{"formula": "TiCrSi3C5", "sg": "P3m1", "case": "-1% equibiaxial strain in (0001)", "xc": "r2SCANh", "net magnetic moment [μB/atom]": 0.20}
{"formula": "Cu3AuO2", "sg": "P2", "xc": "N12", "formation energy [eV/atom]": -0.26}